Q: What does r2SCAN give for a neutral Ru self-interstitial in K4RuN6O12 (#148) (relative to the pure elements, supercell of 46 atoms)?
A: The E_form is 2.0 eV.

Task: estimate the r2SCAN result for LiSr2AgO4 (#123).
Answer: a-axis lattice constant 5.711 Å and cell parameter along the c axis 3.395 Å